## orthorhombic AlOBr (space group Pmmn, no. 59)
derived from G0W0 from r2SCAN results
theoretical band gap by G0W0: 7.03 eV

## monoclinic InNbO4 (space group P2/c, no. 13)
derived from G0W0 from r2SCAN results
theoretical band gap by G0W0: 5.00 eV